Calculated properties

At the DFT-PBE level, monoclinic TaNb$_{5}$N$_{6}$ [Cm] shows a formation energy per atom of -1.13 eV/atom.
At the B3LYP level, trigonal In$_{2}$AlPAs$_{2}$ [P3m1] shows a theoretical bandgap of 1.28 eV.
At the SevenNet-0+D3(BJ) (machine-learned potential) level, rhombohedral BiSbSe$_{2}$Te [R3m] shows a formation energy per atom of -0.29 eV/atom.
According to DFT-PBE, trigonal Mo$_{2}$S$_{3}$Se [P3m1] (remark: doubtful: it includes the strain energy of another functional's geometry) has a formation energy per atom of -0.82 eV/atom.